Compound & Space group & System & Functional & a-axis length [Å] & Mean dopant-site bond length (CN = 8) [Å] & Lattice volume change on a per-atom basis [%] \\
\hline
Heusler FeCo$_2$Ge & Fm$\bar{3}$m & Mg-for-Co substitution (Mg$_\text{Co}$), 1 in 16 & DFT (r2SCAN) & 5.742 & 2.564 & 2.016 \\